Relaxed structures from a DFT study of these cases:
- a Si dangling bond (backed by three N) with Sb in place of the Si near the interface of Si3N4 on the polar faces of GaN
- a Si dangling bond (backed by three N) near the interface of Si3N4 on the polar faces of GaN

They can include metastable forms and reference structures, such as a clean host or a free molecule. Learned potentials proposed many of the starting structures, and made any amorphous part.

A periodic cell (Ga75H20N146SbSi49), relaxed in r2SCAN:
291
Lattice="11.4786 0 0 -0.4415 11.4701 0 -0.2932 -0.2245 23.9293" pbc="T T T"
H 7.262 10.277 0.029
N 10.158 1.223 0.434
N 0.053 6.631 0.573
N 9.186 4.409 0.697
N 1.692 0.434 0.843
N 6.993 1.981 0.839
N 3.858 2.728 0.805
N 0.769 3.566 0.835
N 6.136 4.995 0.799
N 2.176 8.858 0.84
N 10.548 9.635 0.802
N 4.308 11.091 0.777
N 3.069 5.779 0.872
N 5.27 8.085 0.91
N 8.31 7.356 0.955
N 7.419 10.406 1.018
Ga 8.742 2.493 1.244
Ga 0.404 1.676 1.346
Ga 9.235 10.968 1.32
Ga 6.531 0.278 1.433
Ga 3.383 0.916 1.427
Ga 5.69 3.181 1.417
Ga 2.596 4.079 1.449
Ga 10.961 4.873 1.425
Ga 4.758 6.271 1.431
Ga 1.798 7.032 1.381
Ga 10.147 7.841 1.363
Ga 0.849 10.184 1.386
Ga 7.852 5.558 1.484
Ga 3.922 9.348 1.498
Ga 7.002 8.621 1.573
N 0.356 1.741 3.332
N 8.803 2.506 3.276
N 10.971 4.832 3.347
N 10.109 7.847 3.326
N 9.221 10.939 3.305
N 6.534 0.196 3.4
N 3.477 0.954 3.392
N 5.651 3.266 3.382
N 2.573 4.001 3.402
N 7.879 5.549 3.402
N 4.816 6.321 3.401
N 1.697 7.09 3.365
N 3.911 9.368 3.42
N 0.818 10.124 3.365
N 7.005 8.614 3.478
Ga 7.014 1.997 3.948
Ga 1.686 0.454 3.976
Ga 10.094 1.238 3.992
Ga 3.9 2.735 4.027
Ga 0.806 3.507 3.993
Ga 9.215 4.264 3.989
Ga 6.102 5.031 4.03
Ga 3.026 5.803 3.985
Ga -0.049 6.601 4.022
Ga 8.354 7.336 4.027
Ga 2.124 8.865 4.025
Ga 10.533 9.65 3.978
Ga 7.455 10.432 4.008
Ga 4.344 11.165 4.05
Ga 5.228 8.088 4.064
N 7.006 1.987 5.932
N 9.214 4.272 5.944
N 10.527 9.648 5.942
N 1.685 0.458 5.958
N 10.092 1.223 5.962
N 3.898 2.742 5.982
N 0.807 3.508 5.956
N 6.113 5.032 5.974
N 3.019 5.802 5.954
N -0.068 6.58 5.972
N 8.341 7.343 5.97
N 5.223 8.096 6
N 2.127 8.875 5.976
N 7.452 10.415 5.965
N 4.338 11.161 6
Ga 6.556 0.21 6.595
Ga 3.441 0.965 6.62
Ga 0.378 1.729 6.623
Ga 8.759 2.49 6.587
Ga 5.67 3.24 6.591
Ga 2.573 4.021 6.6
Ga 10.978 4.785 6.594
Ga 7.883 5.55 6.568
Ga 4.78 6.299 6.601
Ga 1.711 7.085 6.595
Ga 10.102 7.878 6.603
Ga 7.001 8.625 6.578
Ga 3.891 9.373 6.611
Ga 0.807 10.154 6.618
Ga 9.213 10.912 6.611
N 8.751 2.493 8.547
N 5.659 3.231 8.548
N 7.875 5.56 8.509
N 1.712 7.087 8.541
N 6.99 8.624 8.525
N 6.54 0.191 8.563
N 3.437 0.965 8.581
N 0.382 1.724 8.605
N 2.57 4.015 8.562
N 10.985 4.785 8.552
N 4.781 6.285 8.55
N 10.105 7.902 8.556
N 3.885 9.356 8.553
N 0.812 10.15 8.596
N 9.209 10.909 8.577
Ga 9.198 4.294 9.133
Ga -0.059 6.597 9.136
Ga 8.328 7.351 9.118
Ga 5.225 8.08 9.137
Ga 10.079 1.226 9.202
Ga 6.984 1.973 9.19
Ga 3.889 2.747 9.217
Ga 0.828 3.51 9.242
Ga 6.12 5.012 9.153
Ga 3.007 5.796 9.198
Ga 2.128 8.86 9.222
Ga 7.436 10.395 9.184
Ga 4.311 11.139 9.174
Ga 1.7 0.441 9.289
Ga 10.542 9.679 9.28
N 8.336 7.371 11.036
N 9.187 4.33 11.068
N 6.13 4.976 11.107
N 2.995 5.793 11.146
N -0.067 6.627 11.061
N 5.232 8.04 11.075
N 4.266 11.089 11.113
N 10.05 1.242 11.152
N 6.98 1.95 11.164
N 3.881 2.753 11.177
N 0.818 3.522 11.244
N 2.136 8.833 11.182
N 7.421 10.387 11.156
N 1.708 0.427 11.282
N 10.548 9.739 11.318
Ga 10.954 4.86 11.645
Ga 6.466 0.142 11.719
Ga 8.752 2.556 11.707
Ga 7.854 5.62 11.707
Ga 4.786 6.244 11.702
Ga 10.085 7.894 11.72
Ga 6.984 8.581 11.693
Ga 5.654 3.21 11.776
Ga 1.672 7.049 11.807
Ga 3.923 9.278 11.752
Ga 3.486 0.96 11.865
Ga 0.341 1.71 11.861
Ga 2.59 4.048 11.931
Ga 9.118 10.989 11.862
Ga 0.919 10.1 12.019
H 0.185 1.54 13.402
N 6.082 -0.055 13.548
H 3.797 1.116 13.456
N 8.892 2.941 13.586
N 10.783 5.181 13.596
N 8.07 5.767 13.633
N 5 6.082 13.598
N 9.992 7.807 13.62
N 6.967 8.266 13.581
N 1.398 7.122 13.727
N 4.046 8.668 13.749
N 2.925 4.261 13.812
N 9.01 -0.036 13.942
N 5.557 3.109 13.856
H -0.021 4.519 14.01
N 1.545 9.812 13.972
H 6.532 3.345 14.076
Si 9.137 4.558 14.052
Si 8.39 7.422 14.131
H 4.26 9.605 14.126
Si -0.213 6.833 14.248
Si 5.482 7.59 14.192
Si 4.541 4.625 14.35
H 0.424 2.658 14.472
Si 2.369 8.332 14.485
H 9.312 10.941 14.49
Si 5.549 1.281 14.565
Si 6.935 11.128 14.623
Si 8.804 1.663 14.707
N 0.536 3.388 15.182
N 7.225 1.335 15.265
Si 2.169 3.885 15.293
Si 0.883 10.608 15.268
N 1.502 0.816 15.526
N 10.657 10.656 15.699
N 9.26 4.465 15.783
N 8.464 7.854 15.837
N 4.63 0.42 15.909
N 10.048 1.845 15.916
N 3.361 2.717 15.858
N 5.686 7.604 15.907
N 6.568 10.12 15.925
H 9.689 5.375 15.998
N -0.388 6.767 15.997
N 4.711 4.8 16.076
Si 10.62 3.429 16.213
N 2.771 8.022 16.167
Si -0.128 0.818 16.294
Si 3.005 1.163 16.317
N 1.939 5.224 16.438
Si 7.023 8.55 16.465
Si 9.832 7.638 16.874
Si 4.351 7.901 16.891
N 1.29 10.048 16.91
Si 5.252 10.819 16.922
H 6.446 2.007 17.043
Si 4.554 3.299 16.984
Si 3.457 5.359 17.206
Si 0.487 5.739 17.197
Si -0.359 10.236 17.33
N 4.232 9.536 17.515
Sb 7.749 5.32 17.593
Si 2.496 9.153 17.61
N 5.733 2.327 17.703
N 11.038 4.176 17.659
N 10.315 8.932 17.936
N -0.163 0.364 18.016
N 2.614 1.368 17.965
N 9.343 6.45 17.986
N 6.842 0.013 18.148
N 4.065 6.673 18.082
N 3.55 3.992 18.208
N 7.097 8.657 18.189
H 2.107 0.622 18.416
N 0.499 6.735 18.615
Si 7.372 10.283 18.886
Si 2.745 2.742 18.999
Si 10.017 3.855 19.129
Si 5.972 1.172 19.163
N 9.556 2.201 19.185
N 8.322 4.476 19.344
N 2.082 8.83 19.329
Si 10.33 0.692 19.441
Si 10.408 6.463 19.359
N 8.977 10.657 19.482
H 8.588 2.224 19.55
Si 10.103 9.293 19.649
Si 4.228 6.273 19.812
Si 6.531 8.042 19.8
N 4.931 -0.175 19.91
Si 1.529 7.269 19.943
N 1.327 3.036 19.972
N 5.473 4.953 20.14
N 10.882 4.972 20.109
N 3.906 2.338 20.161
N 2.515 5.866 20.238
N 9.802 7.767 20.281
N 4.876 7.893 20.25
N 6.673 9.692 20.344
N 6.536 2.182 20.388
N 2.171 0.324 20.509
Si 7.186 5.129 20.534
Si 1.111 4.655 20.611
N 7.4 6.833 20.641
N -0.026 9.883 20.589
Si 1.733 10.062 20.593
Si 5.246 3.231 20.722
Si 3.823 0.753 20.768
Si 4.763 9.691 20.801
Si 1.149 1.595 21.061
H -0.393 10.689 21.117
N 11.004 0.932 21.153
H 0.144 8.256 21.544
N 0.673 7.384 21.57
Si 8.732 7.462 21.592
N 3.123 9.815 21.704
H 7.593 0.998 21.759
Si 7.276 10.154 21.933
N 8.349 0.354 22.068
N 7.372 4.499 22.183
N 0.781 4.84 22.326
N 4.689 3.555 22.382
N 9.581 6.078 22.42
N 8.334 8.898 22.388
N 5.53 10.119 22.397
N 4.086 0.904 22.459
Si 9.788 1.276 22.497
N 1.705 2.313 22.534
N 10.119 3.054 22.526
H 5.369 6.113 22.617
Si -0.139 6.251 22.676
Si 8.981 4.435 22.857
Si 4.048 10.8 22.949
Si 3.499 2.41 22.995
Si 0.399 3.354 23.04
Si 5.78 4.738 22.983
H 1.947 8.633 23.747
H 10.148 9.395 23.71
H 5.013 7.913 23.819
H 7.954 7.254 23.874

A periodic cell (Ga75H20N146SbSi49, charge -1, net moment 1 μB), relaxed in r2SCAN:
291
Lattice="11.4786 0 0 -0.4415 11.4701 0 -0.2932 -0.2245 23.9293" pbc="T T T"
H 7.278 10.259 0.028
N 10.156 1.222 0.432
N 0.056 6.628 0.579
N 9.189 4.409 0.715
N 1.69 0.428 0.849
N 3.85 2.718 0.815
N 0.768 3.565 0.835
N 6.125 4.989 0.831
N 2.177 8.853 0.84
N 10.547 9.629 0.803
N 4.307 11.086 0.776
N 6.992 1.979 0.851
N 3.068 5.776 0.882
N 5.269 8.08 0.915
N 8.306 7.348 0.961
N 7.42 10.401 1.018
Ga 8.744 2.49 1.241
Ga 0.402 1.675 1.339
Ga 9.235 10.966 1.313
Ga 6.53 0.271 1.425
Ga 3.383 0.907 1.427
Ga 5.682 3.173 1.423
Ga 10.964 4.872 1.428
Ga 4.755 6.269 1.443
Ga 1.797 7.029 1.381
Ga 10.146 7.834 1.359
Ga 0.847 10.178 1.381
Ga 2.592 4.074 1.45
Ga 7.848 5.55 1.494
Ga 3.923 9.346 1.496
Ga 7.001 8.617 1.573
N 0.358 1.738 3.33
N 8.805 2.503 3.277
N 10.109 7.842 3.325
N 9.223 10.936 3.302
N 6.536 0.19 3.397
N 3.479 0.949 3.394
N 5.651 3.26 3.39
N 2.574 3.998 3.404
N 10.974 4.829 3.352
N 7.88 5.545 3.412
N 4.816 6.319 3.411
N 1.7 7.088 3.367
N 3.913 9.364 3.419
N 0.819 10.119 3.363
N 7.006 8.61 3.478
Ga 7.017 1.991 3.945
Ga 1.687 0.449 3.972
Ga 10.096 1.235 3.989
Ga 3.9 2.729 4.029
Ga 0.809 3.502 3.993
Ga 9.218 4.259 3.99
Ga 6.102 5.026 4.033
Ga 3.026 5.799 3.987
Ga -0.046 6.599 4.021
Ga 8.356 7.333 4.028
Ga 2.126 8.862 4.024
Ga 10.534 9.646 3.973
Ga 7.458 10.43 4.005
Ga 4.348 11.161 4.049
Ga 5.23 8.086 4.067
N 7.01 1.983 5.929
N 9.219 4.269 5.943
N 10.531 9.645 5.937
N 1.691 0.454 5.955
N 10.097 1.219 5.958
N 3.902 2.737 5.983
N 0.813 3.504 5.954
N 6.116 5.029 5.975
N 3.023 5.798 5.955
N -0.062 6.578 5.97
N 8.345 7.342 5.969
N 5.228 8.094 6.002
N 2.133 8.873 5.974
N 7.456 10.412 5.962
N 4.344 11.158 5.998
Ga 6.561 0.207 6.596
Ga 3.446 0.961 6.621
Ga 0.383 1.725 6.62
Ga 8.764 2.485 6.585
Ga 5.675 3.236 6.591
Ga 2.579 4.017 6.602
Ga 10.985 4.782 6.591
Ga 7.887 5.548 6.566
Ga 4.785 6.296 6.603
Ga 1.717 7.082 6.594
Ga 10.107 7.876 6.601
Ga 7.006 8.624 6.579
Ga 3.896 9.372 6.613
Ga 0.811 10.149 6.617
Ga 9.218 10.908 6.609
N 8.759 2.489 8.54
N 5.667 3.23 8.545
N 10.997 4.783 8.543
N 7.882 5.559 8.504
N 4.79 6.283 8.55
N 1.724 7.085 8.537
N 10.112 7.902 8.55
N 6.997 8.624 8.523
N 6.548 0.189 8.56
N 3.446 0.962 8.579
N 0.39 1.721 8.595
N 2.58 4.012 8.56
N 3.893 9.355 8.553
N 0.818 10.144 8.589
N 9.215 10.903 8.571
Ga 9.209 4.294 9.126
Ga -0.049 6.597 9.131
Ga 8.337 7.35 9.116
Ga 5.233 8.078 9.14
Ga 10.088 1.221 9.196
Ga 6.992 1.972 9.189
Ga 3.899 2.744 9.222
Ga 0.838 3.505 9.24
Ga 6.129 5.01 9.158
Ga 3.016 5.793 9.201
Ga 2.136 8.858 9.223
Ga 7.443 10.394 9.19
Ga 4.32 11.138 9.18
Ga 1.708 0.436 9.284
Ga 10.548 9.676 9.284
N 9.204 4.332 11.049
N -0.053 6.631 11.046
N 8.347 7.372 11.028
N 10.063 1.233 11.136
N 6.143 4.975 11.108
N 3.008 5.792 11.146
N 5.242 8.039 11.073
N 4.278 11.089 11.115
N 6.99 1.952 11.156
N 3.896 2.75 11.177
N 0.834 3.515 11.234
N 2.147 8.832 11.179
N 7.427 10.389 11.157
N 1.714 0.419 11.261
N 10.556 9.737 11.314
Ga 10.975 4.861 11.636
Ga 6.473 0.149 11.727
Ga 8.771 2.554 11.69
Ga 7.873 5.618 11.707
Ga 4.8 6.243 11.707
Ga 10.097 7.89 11.721
Ga 6.996 8.578 11.695
Ga 5.667 3.208 11.784
Ga 1.681 7.048 11.809
Ga 3.934 9.278 11.756
Ga 3.484 0.956 11.872
Ga 0.352 1.702 11.854
Ga 2.604 4.045 11.937
Ga 9.126 10.989 11.873
Ga 0.929 10.099 12.021
H 3.714 1.095 13.445
H 0.213 1.51 13.39
N 8.936 2.933 13.542
N 6.099 -0.016 13.558
N 10.826 5.187 13.56
N 8.103 5.764 13.616
N 5.015 6.088 13.601
N 10.007 7.808 13.614
N 6.981 8.261 13.576
N 1.413 7.125 13.721
N 4.061 8.675 13.744
N 2.942 4.268 13.813
N 9.029 -0.034 13.93
N 5.577 3.119 13.872
H 0.008 4.522 13.997
Si 9.184 4.557 14.036
N 1.559 9.814 13.968
H 6.55 3.372 14.088
Si 8.407 7.415 14.132
H 4.271 9.61 14.129
Si 5.498 7.597 14.197
Si -0.201 6.83 14.253
Si 4.55 4.637 14.362
H 0.463 2.638 14.471
Si 2.38 8.334 14.482
H 9.331 10.948 14.487
Si 5.61 1.313 14.606
Si 6.96 11.146 14.627
Si 8.842 1.688 14.698
N 0.563 3.38 15.167
N 7.27 1.351 15.278
Si 2.178 3.892 15.295
Si 0.901 10.603 15.272
N 1.532 0.809 15.531
N 9.284 4.367 15.702
N 10.675 10.655 15.69
N 8.471 7.867 15.828
N 4.658 0.443 15.915
N 10.092 1.831 15.888
N 3.378 2.732 15.864
N 5.696 7.622 15.91
N 6.58 10.136 15.922
N -0.372 6.79 15.992
N 4.697 4.825 16.086
Si 10.625 3.436 16.188
H 9.382 5.253 16.18
N 2.786 8.027 16.159
Si -0.101 0.816 16.288
Si 3.028 1.176 16.32
N 1.921 5.225 16.44
Si 7.042 8.565 16.465
Si 9.822 7.609 16.876
Si 4.36 7.906 16.894
N 1.291 10.038 16.912
Si 5.265 10.829 16.928
Si 4.56 3.324 16.999
H 6.481 2.076 17.102
Si 3.429 5.374 17.213
Si 0.451 5.734 17.191
Si -0.363 10.227 17.324
N 4.237 9.546 17.512
N 11.019 4.176 17.649
Si 2.501 9.151 17.613
N 5.723 2.347 17.731
Sb 7.495 5.474 17.807
N 10.3 8.932 17.932
N -0.158 0.364 18.01
N 2.628 1.376 17.968
N 9.325 6.426 17.974
N 4.034 6.688 18.087
N 6.84 0.032 18.159
N 3.546 4.008 18.22
N 7.119 8.697 18.185
H 2.105 0.633 18.406
N 0.475 6.737 18.615
Si 7.374 10.302 18.894
Si 2.749 2.751 19.006
Si 9.949 3.89 19.108
Si 5.964 1.182 19.176
N 9.527 2.218 19.171
Si 10.369 6.462 19.348
N 2.077 8.831 19.329
Si 10.32 0.715 19.422
N 8.301 4.531 19.46
N 8.978 10.677 19.484
H 8.567 2.228 19.557
Si 10.095 9.299 19.642
Si 4.22 6.281 19.819
Si 6.545 8.022 19.775
N 4.928 -0.173 19.916
Si 1.509 7.268 19.931
N 1.33 3.038 19.973
N 10.865 4.971 20.102
N 3.905 2.346 20.175
N 5.455 4.967 20.207
N 2.5 5.873 20.235
N 4.877 7.903 20.235
N 9.783 7.775 20.286
N 6.674 9.69 20.345
N 6.527 2.178 20.415
N 2.168 0.326 20.512
Si 1.087 4.659 20.593
Si 7.177 5.177 20.608
N -0.031 9.887 20.586
Si 1.729 10.061 20.591
Si 5.245 3.238 20.747
Si 3.819 0.756 20.771
N 7.37 6.881 20.757
Si 4.776 9.685 20.795
N 10.996 0.95 21.143
Si 1.145 1.6 21.055
H -0.399 10.696 21.108
H 0.132 8.261 21.547
N 0.665 7.391 21.574
Si 8.738 7.499 21.621
H 7.586 1.024 21.733
N 3.123 9.811 21.704
Si 7.281 10.17 21.928
N 8.337 0.379 22.063
N 7.351 4.52 22.247
N 0.775 4.841 22.319
N 4.682 3.543 22.413
N 9.579 6.092 22.442
N 8.372 8.953 22.41
N 5.533 10.12 22.4
N 4.074 0.898 22.466
Si 9.78 1.289 22.481
N 1.695 2.31 22.539
N 10.108 3.064 22.537
H 5.323 6.11 22.664
Si -0.141 6.253 22.67
Si 8.973 4.449 22.873
Si 4.046 10.793 22.941
Si 3.488 2.402 23.002
Si 0.392 3.358 23.035
Si 5.758 4.738 23.013
H 1.948 8.628 23.746
H 10.13 9.391 23.712
H 5.012 7.902 23.824
H 7.946 7.227 23.879

A periodic cell (Ga75H20N146SbSi49, charge +1, net moment 1 μB), relaxed in HSE06:
291
Lattice="11.4786 0 0 -0.4415 11.4701 0 -0.2932 -0.2245 23.9293" pbc="T T T"
H 7.386 10.231 0.028
N 10.2 1.218 0.486
N 0.055 6.628 0.556
N 9.259 4.382 0.718
N 6.234 4.937 0.72
N 1.723 0.438 0.844
N 7.048 1.943 0.807
N 3.914 2.73 0.804
N 2.201 8.854 0.829
N 10.576 9.634 0.803
N 4.325 11.089 0.775
N 0.829 3.567 0.852
N 3.107 5.77 0.854
N 8.352 7.35 0.947
N 5.312 8.069 0.877
N 7.465 10.385 1.019
Ga 8.78 2.487 1.295
Ga 6.566 0.247 1.438
Ga 3.412 0.914 1.444
Ga 0.451 1.683 1.384
Ga 5.751 3.151 1.425
Ga 11.017 4.872 1.447
Ga 4.814 6.243 1.371
Ga 1.828 7.024 1.358
Ga 10.175 7.842 1.38
Ga 0.883 10.185 1.396
Ga 9.272 10.957 1.363
Ga 2.649 4.082 1.469
Ga 7.916 5.554 1.474
Ga 3.953 9.326 1.487
Ga 7.037 8.599 1.575
N 0.387 1.74 3.348
N 8.829 2.498 3.29
N 1.725 7.082 3.343
N 10.14 7.844 3.332
N 9.251 10.934 3.324
N 6.564 0.186 3.393
N 3.506 0.95 3.394
N 5.692 3.253 3.37
N 2.61 3.996 3.405
N 11.005 4.827 3.357
N 7.913 5.542 3.386
N 4.858 6.305 3.353
N 3.941 9.356 3.404
N 0.846 10.123 3.365
N 7.033 8.605 3.473
Ga 1.716 0.449 3.992
Ga 10.125 1.233 4.012
Ga 7.042 1.982 3.969
Ga 3.935 2.73 4.034
Ga 0.842 3.507 4.009
Ga 9.246 4.263 3.999
Ga 6.136 5.025 4.021
Ga 3.064 5.804 3.973
Ga -0.016 6.599 4.028
Ga 8.382 7.33 4.03
Ga 2.152 8.856 4.018
Ga 10.565 9.644 3.994
Ga 7.481 10.42 4.019
Ga 4.372 11.152 4.049
Ga 5.256 8.072 4.052
N 7.024 1.982 5.935
N 9.233 4.271 5.944
N 3.041 5.804 5.939
N 10.546 9.646 5.947
N 1.706 0.456 5.962
N 10.111 1.222 5.968
N 3.921 2.741 5.979
N 0.829 3.509 5.96
N 6.132 5.03 5.96
N -0.048 6.58 5.97
N 8.36 7.34 5.966
N 5.241 8.09 5.985
N 2.145 8.872 5.965
N 7.469 10.411 5.966
N 4.358 11.157 5.993
Ga 6.572 0.204 6.602
Ga 3.463 0.963 6.621
Ga 0.398 1.73 6.63
Ga 8.777 2.489 6.593
Ga 5.69 3.241 6.594
Ga 2.595 4.024 6.599
Ga 10.997 4.787 6.598
Ga 7.899 5.55 6.57
Ga 4.799 6.296 6.599
Ga 1.73 7.083 6.594
Ga 10.118 7.875 6.607
Ga 7.016 8.62 6.578
Ga 3.908 9.368 6.607
Ga 0.826 10.15 6.623
Ga 9.23 10.909 6.618
N 8.759 2.496 8.544
N 5.669 3.236 8.545
N 10.992 4.791 8.548
N 7.881 5.564 8.505
N 4.788 6.288 8.545
N 1.717 7.089 8.536
N 6.995 8.626 8.521
N 3.891 9.357 8.547
N 6.549 0.194 8.563
N 3.448 0.968 8.576
N 0.391 1.728 8.602
N 2.579 4.02 8.557
N 10.108 7.905 8.555
N 0.817 10.151 8.593
N 9.215 10.91 8.577
Ga 9.204 4.299 9.131
Ga -0.056 6.603 9.139
Ga 8.332 7.355 9.122
Ga 5.231 8.082 9.136
Ga 10.087 1.229 9.198
Ga 6.993 1.978 9.19
Ga 3.897 2.753 9.213
Ga 0.834 3.516 9.24
Ga 6.127 5.018 9.154
Ga 3.011 5.801 9.197
Ga 2.131 8.861 9.219
Ga 7.442 10.396 9.187
Ga 4.318 11.141 9.17
Ga 1.709 0.444 9.281
Ga 10.546 9.679 9.283
N 8.326 7.379 11.038
N 10.052 1.246 11.141
N 9.182 4.338 11.056
N 6.126 4.986 11.105
N 2.986 5.806 11.144
N -0.081 6.639 11.059
N 5.227 8.049 11.074
N 4.266 11.094 11.108
N 6.98 1.962 11.161
N 3.882 2.763 11.173
N 0.813 3.533 11.237
N 2.124 8.84 11.18
N 7.416 10.393 11.158
N 1.71 0.434 11.267
N 10.538 9.744 11.318
Ga 10.943 4.87 11.646
Ga 6.463 0.154 11.709
Ga 8.759 2.564 11.703
Ga 7.854 5.623 11.708
Ga 4.78 6.252 11.692
Ga 10.069 7.901 11.735
Ga 6.978 8.586 11.7
Ga 3.911 9.283 11.736
Ga 3.485 0.967 11.848
Ga 0.342 1.716 11.845
Ga 5.654 3.222 11.768
Ga 1.651 7.056 11.809
Ga 2.584 4.058 11.915
Ga 9.113 11.001 11.855
Ga 0.904 10.114 12.003
H 3.784 1.14 13.45
H 0.204 1.516 13.391
N 6.071 -0.011 13.54
N 8.915 2.949 13.563
N 10.759 5.203 13.579
N 8.044 5.768 13.628
N 4.975 6.097 13.592
N 9.945 7.82 13.635
N 6.936 8.274 13.592
N 1.348 7.144 13.73
N 4.004 8.684 13.732
N 2.911 4.273 13.806
N 8.985 0.001 13.946
N 5.538 3.133 13.874
H -0.053 4.543 14
N 1.495 9.839 13.969
H 6.505 3.381 14.106
Si 9.122 4.576 14.074
Si 8.349 7.408 14.146
H 4.22 9.617 14.111
Si 5.442 7.609 14.178
Si 4.515 4.648 14.343
Si -0.268 6.838 14.256
H 0.417 2.658 14.435
Si 5.545 1.321 14.547
Si 2.317 8.363 14.459
H 9.279 10.977 14.498
Si 6.918 11.171 14.616
Si 8.786 1.708 14.713
N 0.513 3.394 15.139
N 7.203 1.366 15.278
Si 2.128 3.913 15.269
Si 0.825 10.605 15.275
N 1.462 0.812 15.549
N 9.187 4.347 15.747
N 10.6 10.669 15.704
N 4.6 0.468 15.887
N 10.033 1.842 15.941
N 3.307 2.761 15.885
N 5.62 7.645 15.896
N 8.4 7.829 15.861
N 6.534 10.154 15.914
N -0.446 6.764 16.009
Si 10.579 3.454 16.146
N 4.668 4.843 16.081
N 2.716 8.071 16.143
Si -0.16 0.816 16.314
Si 2.974 1.186 16.292
H 9.103 5.157 16.346
N 1.901 5.235 16.432
Si 6.972 8.569 16.439
Si 9.734 7.54 16.906
Si 4.289 7.967 16.852
N 1.195 10.035 16.92
Si 5.213 10.85 16.88
H 6.378 2.032 17.022
Si 4.519 3.349 16.957
Si 3.411 5.416 17.18
Si 0.436 5.757 17.16
Si -0.459 10.199 17.319
N 4.166 9.594 17.496
N 11.061 4.134 17.616
Si 2.432 9.171 17.592
N 5.655 2.337 17.681
N 2.558 1.378 17.943
N 10.202 8.904 17.937
N 11.234 0.331 18.046
N 6.796 0.079 18.143
N 9.308 6.347 18.052
N 3.938 6.762 18.056
N 3.536 4.039 18.234
N 7.011 8.728 18.166
H 2.013 0.644 18.369
H 8.864 2.056 18.589
Sb 7.418 5.752 18.569
N 0.459 6.77 18.578
Si 7.309 10.323 18.875
Si 2.697 2.736 18.968
Si 5.81 1.2 19.08
Si 10.12 3.864 19.057
N 2.029 8.857 19.328
N 9.5 2.142 19.39
N 8.437 4.252 19.381
Si 10.417 6.462 19.351
Si 10.343 0.598 19.535
Si 10.038 9.25 19.644
N 8.917 10.627 19.555
Si 4.041 6.407 19.77
Si 6.426 8.113 19.769
N 4.913 -0.124 19.909
Si 1.419 7.321 19.934
N 1.338 3.054 19.999
N 5.086 4.998 19.957
N 3.927 2.281 20.064
N 10.921 4.964 20.083
N 2.402 5.937 20.239
N 4.78 7.969 20.247
N 6.429 2.357 20.274
N 9.789 7.728 20.305
N 6.589 9.751 20.324
N 7.336 6.825 20.369
N 2.131 0.341 20.504
Si 7.82 3.216 20.552
Si 5.024 3.41 20.648
Si 1.108 4.694 20.623
N -0.075 9.881 20.565
Si 1.681 10.077 20.578
Si 3.777 0.73 20.79
Si 4.721 9.737 20.799
Si 1.147 1.615 21.082
N 11.013 0.906 21.202
H -0.446 10.634 21.152
Si 8.606 7.333 21.481
N 0.599 7.408 21.577
H 0.04 8.256 21.56
N 3.092 9.895 21.68
Si 7.231 10.084 21.916
N 8.383 0.282 22.204
N 7.592 3.884 22.157
N 4.697 3.587 22.337
N 0.775 4.858 22.332
N 8.166 8.733 22.33
H 5.961 5.897 22.376
N 9.519 5.996 22.39
N 5.499 10.135 22.391
N 4.11 0.932 22.451
N 1.764 2.34 22.531
Si 9.857 1.217 22.589
N 10.237 2.995 22.554
H 7.632 0.765 22.715
Si -0.194 6.247 22.67
Si 9.099 4.333 22.888
Si 6.021 4.524 22.916
Si 3.525 2.418 23.012
Si 4.039 10.82 22.959
Si 0.471 3.367 23.067
H 1.958 8.636 23.738
H 10.2 9.395 23.715
H 5.072 7.932 23.792
H 8.008 7.279 23.869
